DFT results

Formula  System  Theory  Remark  Result
a free-standing (101) film of 7 cation layers cut from polar orthorhombic (Pca21) HfO2  polar axis c, bare  r²SCAN+rVV10  the same calculation in HSE06 missed its lab check; it may have no barrier to the lower form; only metastable; the k-mesh can miss a band edge  IE from the bulk valence band edge (P⁺ face) 5.62 eV; bulk-referenced IP on the negative side of the polarization 7.93 eV
M-phase (P21/c) ZrO2 (011) film with 6 layers of metal ions and vacuum on both sides  bare  HSE06 on r²SCAN+rVV10 geometries  this method missed its lab check; the k-mesh can miss a band edge  ionization energy (IE) from the bulk VBM to the mean vacuum level of the two faces 6.92 eV
freestanding (111)-oriented Hf0.5Zr0.5O2 thin film 6 cation layers thick, cut from the ferroelectric orthorhombic Pca2_1 phase  polar axis c, Hf and Zr in alternate planes, 1×2 cell, with 2 × (OH⁻ added on the positive face and H⁺ added on the negative face) per 91 Å² cell  one-shot HSE06 on r²SCAN+rVV10 orbitals and geometries  not checked against measurements; sensitive to the arrangement of H; the k-mesh can miss a band edge  IP of the P+ surface 7.35 eV; ionization potential of the negatively polarized surface 6.71 eV; χ (P⁺ surface) 2.05 eV; EA of the negatively polarized surface 1.41 eV; theoretical energy gap (counting any surface states) 5.30 eV